* glassy Ga0.12Ge0.46Sb0.11Se0.31: r2SCAN+rVV10 (remark: a learned potential made the glass; its conductivities tend to be high) Cahill–Pohl κ_min at room temperature 0.44 W m-1 K-1, high-temperature limit of the Cahill-Pohl minimum thermal conductivity 0.46 W m-1 K-1, speed of sound (longitudinal) 3.36 km s⁻¹, transverse elastic wave velocity 1.94 km s⁻¹
* glassy Si0.44B0.37P0.19O1.91: r2SCAN+rVV10 (remark: a learned potential made the glass) Cahill–Pohl κ_min at room temperature 0.94 W m-1 K-1, high-temperature limit of the Cahill-Pohl minimum thermal conductivity 1.0 W m-1 K-1, speed of sound (longitudinal) 4.98 km s⁻¹, transverse elastic wave velocity 3.00 km s⁻¹